PBEsol on r2SCAN geometries run on clean Al(111) surface after addition of 10.9 Cl/nm², recoil ejection of Cl from the surface, outermost Cl coordinated to 1 Al of the surface, kicked straight out along the normal, lateral cell area 0.83 nm², 0 K (remark: the same calculation in r2SCAN missed its lab check on differences between elements' cohesive energies) finished: unrelaxed removal energy of neutral Cl (all atoms fixed) = 5.09 eV
PBEsol on r2SCAN geometries run on AlN(0001) with NH₂ on three in four of the top Al atoms and NH₃ on the rest, recoil ejection of H from the surface, outermost H coordinated to 1 N of the surface, kicked straight out along the normal, lateral cell area 1.00 nm², 0 K (remark: not checked against measurements) finished: unrelaxed removal energy of neutral H (all atoms fixed) = 5.25 eV
r2SCAN+rVV10 on r2SCAN geometries run on p(2×2)-reconstructed Ge(100) slab (initially adsorbate-free, tilted dimers) with F added at a surface density of 4.7 nm⁻², recoil ejection of GeF from the surface, recoil group: whole GeF, direction: outward normal, Ge-Ge bonds to surface: 3, depth of group's Ge below highest atom: 1.64 Å, cell: 1.28 nm², temperature: 0 K (remark: the same calculation in r2SCAN missed its lab check on differences between elements' cohesive energies) finished: single-point removal energy of neutral GeF with no geometry optimization = 4.92 eV
r2SCAN+rVV10 on r2SCAN geometries run on α-cristobalite SiO2(101) with 4.9 F per nm², then modified (O replaced by 2 F: 3.7 per nm²), recoil ejection of SiF3 from the surface, whole SiF₃ group kicked along the outward surface normal, 1 Si–O bond to the surface, group's Si atom 1.02 Å below the topmost atom, 1.63 nm² cell, 0 K (remark: not checked against measurements) finished: single-point removal energy of neutral SiF₃ with no geometry optimization = 6.62 eV
RPBE on r2SCAN geometries run on zinc-blende ZnS(110), with one H2S for each top Zn, a third of them split into SH and H, recoil ejection of H2S from the surface, whole H₂S group kicked along the outward surface normal, 1 S–Zn bond to the surface, group's S atom 0.76 Å below the topmost atom, 1.22 nm² cell, 0 K (remark: not checked against measurements) finished: single-point removal energy of neutral H₂S with no geometry optimization = 0.37 eV
PBEsol on r2SCAN geometries run on initially bare monoclinic HfO2(-111), then modified (O replaced by 2 Cl: 0.8 per nm²), recoil ejection of HfCl from the surface, kick along the outward normal to the group HfCl as a whole with ligands that it shared with its neighbours, which has 6 Hf-O and 1 Cl-Hf bonds to the surface and whose Hf lies 2.45 Å below the highest atom, 1.31 nm² cell at 0 K (remark: not checked against measurements) finished: single-point removal energy of neutral HfCl with no geometry optimization = 21.51 eV
PBEsol on r2SCAN geometries run on rearranged form of fluorinated β-Ga2O3(010), with terminal F and bridging F, recoil ejection of GaF from the surface, kick away from the surface along its normal, on GaF as a whole incl. bridging ligands, 2 Ga-O, 3 Ga-F and 1 F-Ga anchoring bonds, Ga 1.57 Å below the topmost atom, 1.37 nm² cell, 0 K (remark: not checked against measurements) finished: single-point removal energy of neutral GaF with no geometry optimization = 9.96 eV
r2SCAN+rVV10 on r2SCAN geometries run on initially clean asymmetric-dimer Si(100)-p(2×2) with HBr added to a coverage of 6.8 × 10¹⁴ cm⁻², recoil ejection of SiHBr2 from the surface, entire SiHBr₂ fragment knocked perpendicularly away from the surface, initially held by 1 Si–Si bond with its Si atom 1.29 Å lower than the highest atom, lateral cell area 1.18 nm², 0 K (remark: the same calculation in r2SCAN missed its lab check on differences between elements' cohesive energies) finished: single-point removal energy of neutral SiHBr₂ with no geometry optimization = 3.07 eV
RPBE on r2SCAN geometries run on bare α-MoO₃ (010) slab, recoil ejection of O from the surface, outward normal impulse on the oxygen atom, bound to the surface via 2 molybdenum neighbors and recessed 1.95 Å from the highest atom, 1.29 nm² simulation cell at 0 K (remark: not checked against measurements) finished: unrelaxed removal energy of neutral O (all atoms fixed) = 6.71 eV
DFT-r2SCAN run on clean Ru(10-10) surface after addition of 8.7 O/nm², recoil ejection of O from the surface, O knocked outward at 0° to the surface normal, no atom higher, 3 O-Ru bonds to the substrate, 0.92 nm² supercell at 0 K (remark: this method missed its lab check on differences between elements' cohesive energies) finished: unrelaxed removal energy of neutral O (all atoms fixed) = 5.38 eV
r2SCAN+rVV10 on r2SCAN geometries run on reconstructed amorphous InGaZnO₄ with OH, plus 3.4 HCl per nm², recoil ejection of ZnCl from the surface, surface-normal impulse toward the vacuum on all of ZnCl, linked to the slab by 2 Zn–O bonds, its Zn located 1.08 Å below the uppermost atom, 1.16 nm² cell at 0 K (remark: not checked against measurements; a learned potential made the glass) finished: single-point removal energy of neutral ZnCl with no geometry optimization = 6.41 eV
r2SCAN+rVV10 on r2SCAN geometries run on Si₀.₅Ge₀.₅(100) with OH on each dimer's Si and H on its Ge, alternating sides along the row, recoil ejection of GeH from the surface, surface-normal impulse toward the vacuum on all of GeH, linked to the slab by 3 Ge–Si bonds, its Ge located 2.14 Å below the uppermost atom, 1.22 nm² cell at 0 K (remark: not checked against measurements) finished: single-point removal energy of neutral GeH with no geometry optimization = 6.46 eV
DFT-r2SCAN run on clean Mo(110) surface after addition of 1.2 Cl/nm², recoil ejection of Cl from the surface, Cl knocked outward at 0° to the surface normal, no atom higher, 3 Cl-Mo bonds to the substrate, 0.84 nm² supercell at 0 K (remark: this method missed its lab check on differences between elements' cohesive energies) finished: unrelaxed removal energy of neutral Cl (all atoms fixed) = 4.42 eV
HSE06 on r2SCAN geometries run on GaAs(100)-(2×2), ending in As-S pairs, recoil ejection of Ga from the surface, kick along the outward normal to the Ga atom, which has 3 Ga-As and 1 Ga-S bonds to the surface and lies 1.50 Å below the highest atom, 1.28 nm² cell at 0 K (remark: not checked against measurements) finished: unrelaxed removal energy of neutral Ga (all atoms fixed) = 6.62 eV
r2SCAN+rVV10 on r2SCAN geometries run on β-phase Si₃N₄(0001) functionalized with 6.0 NH₂ nm⁻² and 6.0 NH nm⁻², recoil ejection of N from the surface, outward normal impulse on the nitrogen atom, bound to the surface via 3 silicon neighbors and recessed 2.10 Å from the highest atom, 1.50 nm² simulation cell at 0 K (remark: not checked against measurements) finished: unrelaxed removal energy of neutral N (all atoms fixed) = 11.67 eV
r2SCAN+rVV10 on r2SCAN geometries run on monolayer of MoS2, then modified (S replaced by 2 O: 11.5 per nm²), recoil ejection of MoO4 from the surface, MoO₄ with its shared ligands kicked outward normal to the surface, its Mo bonded to 2 surface O atoms and its O atoms making 3 bonds to surface Mo, Mo 1.85 Å under the uppermost atom, 1.40 nm², 0 K (remark: not checked against measurements) finished: single-point removal energy of neutral MoO₄ with no geometry optimization = 16.58 eV
PBEsol on r2SCAN geometries run on 4H-SiC(0001), with one H on each top Si atom, recoil ejection of C from the surface, kick 25° from the outward normal at a random open azimuth to the C atom, which has 4 C-Si bonds to the surface and lies 2.10 Å below the highest atom, 0.98 nm² cell at 0 K (remark: not checked against measurements) finished: unrelaxed removal energy of neutral C (all atoms fixed) = 13.35 eV
HSE06 on r2SCAN geometries run on bare In0.5Ga0.5As(110), recoil ejection of In from the surface, kick 50° from the outward normal at a random open azimuth to the In atom, which has 3 In-As bonds to the surface and lies 0.71 Å below the highest atom, 1.46 nm² cell at 0 K (remark: not checked against measurements) finished: unrelaxed removal energy of neutral In (all atoms fixed) = 5.30 eV
RPBE on r2SCAN geometries run on chlorinated α-Al2O3(0001), with 5.1 terminal Cl and 5.1 bridging OH per nm², recoil ejection of AlCl from the surface, kick along the outward normal to the group fragment of 1 Al and 1 Cl as a whole, which has 3 Al-O bonds to the surface and whose Al lies 2.09 Å below the highest atom, 1.37 nm² cell at 0 K (remark: not checked against measurements) finished: frozen-atom removal energy (to take neutral fragment of 1 Al and 1 Cl far away with every atom frozen) = 9.44 eV
DFT-r2SCAN run on initially clean TiN(100) in which N is replaced by 3 F, 8.4 per square nanometre, recoil ejection of F from the surface, outermost F coordinated to 1 Ti of the surface, kicked straight out along the normal, lateral cell area 0.71 nm², 0 K (remark: not checked against measurements) finished: unrelaxed removal energy of neutral F (all atoms fixed) = 6.29 eV
PBEsol on r2SCAN geometries run on bare InAs(110), recoil ejection of As from the surface, kick along the outward normal to the As atom, which has 3 As-In bonds to the surface and is outermost, 1.57 nm² cell at 0 K (remark: not checked against measurements) finished: unrelaxed removal energy of neutral As (all atoms fixed) = 5.25 eV
DFT-r2SCAN run on clean Cu(111) surface after addition of 4.6 I/nm², recoil ejection of I from the surface, I knocked outward at 0° to the surface normal, no atom higher, 3 I-Cu bonds to the substrate, 0.66 nm² supercell at 0 K (remark: this method missed its lab check on differences between elements' cohesive energies) finished: unrelaxed removal energy of neutral I (all atoms fixed) = 2.85 eV
RPBE on r2SCAN geometries run on amorphous Si₂N₂O with NH₂, OH and NH at 1.7, 3.4 and 3.4 per nm² respectively, recoil ejection of O from the surface, outward normal impulse on the oxygen atom, bound to the surface via 2 silicon neighbors and recessed 2.79 Å from the highest atom, 1.18 nm² simulation cell at 0 K (remark: not checked against measurements; a learned potential made the glass) finished: unrelaxed removal energy of neutral O (all atoms fixed) = 8.81 eV